amorphous SiO2 with 4.1 OH per nm², reaction [C4H9O3P]H* + Mo(NtBu)2(NMe2)2 → [C4H9O3P]Mo(NtBu)2(NMe2)* + HNMe2 (Mo(NtBu)2(NMe2)2 = bis(tert-butylimido)bis(dimethylamido)molybdenum) at a full inhibitor layer of butylphosphonic acid (bound by BuPO3H2 + OH* → PC4H10O3* + H2O; 3.4 per nm²), 1.45 nm² cell; r²SCAN+rVV10 (remark: not checked against measurements; from a constrained structure, not a true saddle; one patch of a glass that a learned potential made; the slab has a lower form); transition-state energy (relative to the separated reactants): -0.99 eV
clean W(110), reaction Hf(NMe2)4 → C8H23HfN4* + H* (by C-H scission; Hf(NMe2)4 = tetrakis(dimethylamido)hafnium) at a full inhibitor layer of methanethiol (bound by MeSH → CH3S* + ½ H2; 8.1 per nm²), less one molecule per cell,, 1.48 nm² surface unit cell; rev-vdW-DF2//r²SCAN+rVV10 (remark: not checked against measurements; an unconfirmed saddle; the reference layer relaxed to a lower form); transition-state energy (relative to the separated reactants): 2.05 eV; activation barrier (from the adsorbed state): 2.72 eV; shift of the transition-state energy by the inhibitor (inhibited less uninhibited surface, each at its best site): 5.09 eV
amorphous Si3N4 with 4.3 NH2 and 4.3 NH per nm², reaction N-H* + MoCl5 → N-MoCl4* + HCl at a full inhibitor layer of dichlorodimethylsilane (bound by SiMe2Cl2 + H* → SiC2H6Cl* + HCl; 2.6 per nm²), 1.16 nm² cell; optB88-vdW//r²SCAN+rVV10 (remark: not checked against measurements; from a constrained structure, not a true saddle; its edge-sharing tetrahedra may be unusually reactive; one patch of a glass that a learned potential made; the slab has a lower form); transition-state energy (relative to the separated reactants): 0.27 eV; shift of the transition-state energy by the inhibitor (inhibited less uninhibited surface, each at its best site): 1.29 eV
clean Ru(0001), reaction Hf(MeCp)2Me(OMe) → C14H19HfO* + H* (by C-H scission; Hf(MeCp)2Me(OMe) = methoxo(methyl)bis(methylcyclopentadienyl)hafnium) at a full inhibitor layer of butanethiol (bound by BuSH → C4H9S* + ½ H2; 5.7 per nm²), 1.57 nm² surface unit cell; r²SCAN+rVV10 (remark: not checked against measurements; a surface atom is drawn up, over an unknown barrier; from a constrained structure, not a true saddle; the inhibitors move aside, over an unknown barrier); transition-state energy (relative to the separated reactants): 6.11 eV; activation barrier (from the adsorbed state): 6.70 eV; shift of the transition-state energy by the inhibitor (inhibited less uninhibited surface, each at its best site): 8.43 eV